Formula & Symmetry & Functional & Remark & ω$_{max}$(Γ) [1/cm] \\
\hline
Cu2InAlS2Se2 & P1 & MACE-MPA-0 (machine-learned potential) & without LO-TO splitting & 385 \\